Computed values

## H-terminated Ge(001)-(2×1), reaction GaCH3(g) + H* → GaH(CH3)* (insertion in a surface bond) at a surface Ge atom, 2.56 nm² cell
r2SCAN+rVV10 results
remark: not checked against measurements; a lower path may exist
activation barrier (from the adsorbed state): 0.58 eV
transition-state energy (relative to the separated reactants): -0.02 eV
reverse barrier: 1.50 eV

## α-cristobalite SiO2(101) with 4.9 single silanols per nm², reaction O-SiHMe2* + NH3 → O-SiMe2(NH2)* + H2 (co-reactant's ligand exchange; following O-H* + SiH2Me2 → O-SiHMe2* + H2; the grafted Si is bonded to one O of the surface), 1.63 nm² cell
rev-vdW-DF2//r2SCAN+rVV10 results
remark: r2SCAN+rVV10 missed its lab check on barriers
activation barrier (from the adsorbed state): 1.40 eV
transition-state energy (relative to the separated reactants): 0.66 eV
reverse barrier (from the adsorbed products): 1.63 eV

## β-Si3N4(0001) with 6.0 NH2 and 6.0 NH per nm², reaction N-Zr(NEtMe)3* + N2H4 → N-Zr(NEtMe)2(NHNH2)* + HNEtMe (co-reactant's ligand exchange; following N-H* + Zr(NEtMe)4 → N-Zr(NEtMe)3* + HNEtMe; the grafted Zr is bonded to one NH and one NH2 of the surface), 1.50 nm² cell
HSE06-D3(BJ)//r2SCAN+rVV10 results
remark: r2SCAN+rVV10 missed its lab check on barriers
activation barrier (from the adsorbed state): 1.29 eV
transition-state energy (relative to the separated reactants): 0.49 eV
reverse barrier (from the adsorbed products): 0.26 eV

## otherwise H-covered Si(001)-(2×1) with SB steps (rebonded), reaction CH3* + H* → CH4(g) (recombinative desorption) at the two atoms of the upper terrace's last dimer (Si-CH3 and Si-H), 4.73 nm² cell
HSE06-D3(BJ)//r2SCAN+rVV10 with a ωB97M-V cluster correction results
remark: r2SCAN+rVV10 missed its lab check on barriers; a bare dimer is flat rather than buckled in some state
activation barrier: 3.11 eV